According to r2SCAN, Nb3In [Cmcm] has an average Nb Bader charge of 0.25 e and an average In Bader charge of -0.75 e. At the r2SCAN level, orthorhombic yttrium iridium selenide Y3IrSe2 [Fddd] shows a DOS(E_F) of 0.64 per eV per atom. According to r2SCAN, tetragonal Ca-Y-Pd compound Ca4YPd5 [P4/mmm] has a small-sphere absorption in water over the 400–700 nm range of 38 μm²/μm³ and a small-sphere absorption in water over the 700–1350 nm range of 4.0 μm²/μm³. According to r²SCAN+rVV10, Gd2CBr2 [P-3m1] has a m_h* (ab plane) of 0.93 m₀ and a hole effective mass along [001] of 14 m₀. At the r²SCAN+rVV10 level, cubic neodymium telluride NdTe [Fm-3m] shows an elastic constant C11 of 171 GPa, an elastic constant C12 of 13.0 GPa and an elastic constant C44 of 8.2 GPa. At the r²SCAN+rVV10 level, CaY2Te3 [Immm] shows a worst-axis ρ_0λ of 24.4 ×10⁻¹⁶ Ω m². At the r2SCAN level, MnPt4Al3 [R-3m] shows a principal EFG component V_zz at the Mn site of -0.57 ×10²¹ V/m², an asymmetry parameter of the electric field gradient at Mn of 0.00, an unsigned quadrupole coupling constant (QCC) of Mn of 4.54 MHz and a highest Mn NQR frequency of 1.36 MHz. At the r²SCAN+rVV10 level, monoclinic sodium strontium protactinium selenide Na2Sr3PaSe6 [C2/m] shows a NN Pa–Se separation of 2.88 angstrom, a NN Na–Se separation of 3.04 angstrom and a NN Sr–Se separation of 3.05 angstrom. According to r²SCAN+rVV10, tetragonal copper zinc manganese telluride Cu2ZnMnTe4 [I-42m] has an elastic constant C11 of 60.1 GPa, an elastic constant C12 of 50.2 GPa, an elastic constant C13 of 48.5 GPa, an elastic constant C33 of 61.8 GPa, an elastic constant C44 of 14.3 GPa and an elastic constant C66 of 13.5 GPa. At the r²SCAN+U level, trigonal indium vanadium fluoride InVF6 [P-31c] shows a N_v at 300 K of 2.9e+21 cm⁻³ and a spacing between the uppermost valence band and the next one of like spin of 0.00 eV. According to r2SCAN, tetragonal Ti-Mo-Sn compound Ti2MoSn [P4/mmm] has a worst-axis ρ_0λ of 20.1 ×10⁻¹⁶ Ω m². At the r2SCAN level, orthorhombic Pd-Al compound PdAl2 [Pnma] shows an imaginary dielectric function ε_2 (interband only) at 3 eV of 20 and an imaginary dielectric function ε_2 (interband only) at 5 eV of 6.3. According to r²SCAN+U, monoclinic barium copper manganese fluoride Ba2CuMn2F14 [C2/c] has a volume per atom of 14.3 Å³ per atom. At the r2SCAN level, Ni15PdGe4 [P4/mmm] shows a DOS(E_F) of 0.76 per eV per atom. At the r²SCAN+rVV10 level, monoclinic ordered Y2BiSb0.5As0.5 [P2/m] shows a principal EFG component V_zz at the Sb site of -1.06 ×10²¹ V/m², an asymmetry parameter of the electric field gradient at Sb of 0.60, an unsigned quadrupole coupling constant (QCC) of Sb of 13.9 MHz, a highest Sb NQR frequency of 3.94 MHz, a principal EFG component V_zz at the As site of -0.83 ×10²¹ V/m² and an asymmetry parameter of the electric field gradient at As of 0.89. According to r2SCAN, AgSbSe2 [R-3m] has a partial DOS of Ag 4d states at E_F per eV and Ag atom of 0.004, a partial DOS of Sb 5s states at E_F per eV and Sb atom of 0.004, a partial DOS of Sb 5p states at E_F per eV and Sb atom of 0.003 and a partial DOS of Se 4p states at E_F per eV and Se atom of 0.011.